Al3Sc (space group Pm-3m), free-standing 1.89 nm thick (111) film, 8 atomic layers, 300 K, current along [1-21] by PBEsol on rescaled r2SCAN geometries (remark: not checked against measurements) => ballistic conductance per width 9.01 G₀/nm, ballistic conductance per cross-sectional area 0.371 ×10¹⁵ S/m², ratio to the bulk's ballistic conductance per area 0.655, ratio to the bulk's conductivity (at the same constant relaxation time) 0.361